First-principles data

chalcopyrite CuBSe2 in I-42d
functional: an optimally tuned hybrid with spin-orbit coupling
calculated bandgap energy: 2.45 eV

monoclinic Rb5Pd2Cl9 in P2/m
functional: r2SCAN+rVV10
calculated bandgap energy: 1.88 eV

orthorhombic Cs2MgH4 in Pnma, start: HSE06
functional: GW (G0W0 from HSE06)
calculated bandgap energy: 6.68 eV

monoclinic CuZnGaSe3 in Cc
functional: r²SCAN
calculated bandgap energy: 0.51 eV

ReIrGa2Al2 in F222, start: HSE06
functional: GW (G0W0 from HSE06)
calculated bandgap energy: 1.29 eV

hexagonal lutetium oxyselenide (Lu2O2Se) in P63/mmc
functional: HSE
calculated bandgap energy: 2.98 eV

rhombohedral Cs3Au3Sb2 in R-3m
functional: an optimally tuned hybrid with spin-orbit coupling
calculated bandgap energy: 1.85 eV

half-Heusler TbNiSb in F-43m
functional: HSE
remark: 4f levels left out
calculated bandgap energy: 0.47 eV

orthorhombic TlCuHfSe3 in Cmcm
functional: HSE
calculated bandgap energy: 1.31 eV

orthorhombic AgAuF7 in Imma
functional: GGA-PBE
calculated bandgap energy: 0.25 eV

CsPbBi in C2221
functional: r²SCAN
calculated bandgap energy: 1.13 eV

orthorhombic Rb2PbO3 in Cmc21, start: r²SCAN
functional: GW (G0W0 from r2SCAN)
calculated bandgap energy: 3.33 eV

cubic lead difluoride (PbF2) in Fm-3m
functional: HSE
calculated bandgap energy: 5.74 eV
observed: band gap = 5.0 eV (CaF2 type, approximate)

tetragonal SrThF4 in I4/mcm
functional: r²SCAN
calculated bandgap energy: 0.00 eV

hexagonal AuScO2 in P63/mmc
functional: GGA-PBE
calculated bandgap energy: 1.86 eV

trigonal Zn2Fe(CN)6 in P-31m
functional: r²SCAN
calculated bandgap energy: 3.10 eV

elemental silicon-III
functional: LAK
calculated bandgap energy: 0.00 eV
observed: band gap = 0.03 eV (BC8, direct)

monoclinic Sr2Bi2O2Se3 in C2/m
functional: HSE
calculated bandgap energy: 1.69 eV

Tl2GeS3 in P-1
functional: DD-RSH-CAM with spin-orbit coupling
calculated bandgap energy: 2.39 eV
observed: band gap = 2.3 eV

tetragonal bromine(V) fluoride (BrF5) in I4
functional: HSE
calculated bandgap energy: 5.38 eV

hexagonal RaIBr in P-62m
functional: HSE
calculated bandgap energy: 4.58 eV

orthorhombic yttrium tritelluride (YTe3) in Cmcm
functional: rev-vdW-DF2
calculated bandgap energy: 0.00 eV

NaCl-type thallous bromide
functional: HSE
calculated bandgap energy: 2.87 eV
observed: TlBr (cubic, Pm-3m): band gap = 2.64 eV (4.2 K)

monoclinic CsGeBr2Cl in Cm, start: r²SCAN
functional: GW (G0W0 from r2SCAN)
calculated bandgap energy: 2.47 eV